DFT results

With DFT-HSE06, we obtain for monoclinic Ga$_{3}$BN$_{4}$ in No. 8 a calculated E$_{g}$ of 3.6 eV.

Calculations on spinel Co$_{2}$MgO$_{4}$ with r2SCAN+U yield a formation enthalpy of -1.8 eV/atom.

With r2SCAN+U, we obtain for orthorhombic La$_{4}$GeV$_{3}$O$_{16}$ in No. 21 a formation enthalpy of -3.0 eV/atom.

Calculations on a H$_{i}$ center in monoclinic NbTaLi$_{2}$O$_{4}$ in No. 6 with the study of a defect (r2SCAN+rVV10, against HSE06's band edges) yield a H⁺ interstitial formation energy at the valence band edge of 1.95 eV and a defect formation energy E$_{f}$ (E$_{F}$ at midgap, most favorable chemical potentials) of 2.40 eV.

Calculations on AgCuMg4In2S8 in Pm with derived from HSE06, and from the study of doping limits (r2SCAN, against HSE06's band edges) yield an energy difference between the n-type and p-type doping limits of 0.97 eV.

With DFT-r2SCAN, we obtain for the (10-13) surface of Ca17HgSb6(BO3)6 in P31m an E$_{surf}$ of 0.9 J m⁻².

Calculations on hexagonal InTiB in No. 187 with DFT-r2SCAN yield a formation enthalpy of -0.6 eV/atom.

Calculations on orthorhombic Zn$_{2}$Au$_{3}$Y in No. 59 with DFT-r2SCAN yield a bulk modulus of 113 GPa.